* Sn<sub>2</sub>SmLi (Cmcm): DFT (r2SCAN) mean interband ε″ (800–2500 nm) 32